Calculated properties

Compound, Space group, measured, Functional, Formation energy [eV per atom]
Cu4O5, C2/m, -, r²SCAN, -0.61
Ba2CoRuO6, P63mc, -, r2SCAN+U, -2.11
SmMgSn, I4/mmm, -, r²SCAN, -0.70
Mn3FeIr2, I41md, -, r²SCAN, -0.32
Pt2COCl4, P-1, -, r2SCAN+D4, -0.64
Na5Fe3O8, P1, -, r2SCAN+U, -1.61
Th6O6Te5Cl2, I4mm, -, r2SCAN+rVV10, -2.97
(C6O2Cl4)(Cl2), C2/c, -, r2SCAN+D4, -0.22
Fe5B2, C2/c, -, PBE, -0.23
Bi2Mn2S5, R-3m, -, r²SCAN, -0.68
La2CrO6, Fm-3m, -, PBE, -2.50
NaCr2O4, C2/m, -, PBE, -1.93
CoU6O14, R3, -, r2SCAN+U, -3.47
Cs2CrCl4, Cmce, -, r²SCAN, -1.97
CdHfF6, Fm-3m, -, r2SCAN+U, -3.48
La3SbSe2, P63/mmc, -, r2SCAN+rVV10, -2.00
Li5Ni3N3, P-62m, -, r²SCAN, -0.41
RbBrCl2, P4/mmm, RbBrCl2 (phase not stated): formation enthalpy -116.2 kcal/mol (298 K), r²SCAN, -1.19
ZnAl2SiP4, Pc, -, r²SCAN, -0.56
Ti9N, P-31m, -, r²SCAN, -0.40
B4CN4, Cm, -, PBE, -1.00
ScCr2B4, Immm, -, r²SCAN, -0.56
bismuth chromite, Cmcm, -, r2SCAN+U, -1.80
NaCaP3O9, P-1, -, r²SCAN, -2.62
ZnPt(CN)3, C2/m, -, r²SCAN, 0.12
molysite (FeCl3), R-3, formation enthalpy -96.4 kcal/mol (291 K), r2SCAN+U+rVV10, -1.05
KNa2BrF2, P4/mmm, -, r²SCAN, -2.60
PtIrF8, P-1, -, r²SCAN, -1.45
MgMnSi2O6, P21/c, -, r2SCAN+U, -2.94
CuMnO3, P-1, -, r²SCAN, -1.50
BaZnSb2, I4/mmm, -, optB86b-vdW, -0.65
MgBe2O3, Cmc21, -, r2SCAN0, -2.97